| Compound | Symmetry | Case | Method | Surface formation energy [J/m2] |
|---|---|---|---|---|
| Sc4As3Se | Cmmm | (010) surface | r2SCAN+rVV10 | 0.9 |